DFT results

## *H<sub>2</sub>O + *I → *HI + *OH on Cu(111)
rev-vdW-DF2 results
remark: not checked against measurements
reaction energy with each species adsorbed separately: 1.60 eV

## wurtzite GaN (P63mc), Ag on Ga's site, net spin 3 μB at charge +1 and 2 μB at charge 0
HSE06 results
remark: such barriers missed their lab check, and real ones can be far lower
classical activation energy for hole capture at charge 0, from the CC diagram: 0.08 eV
Marcus barrier for hole capture in charge state 0: 0.06 eV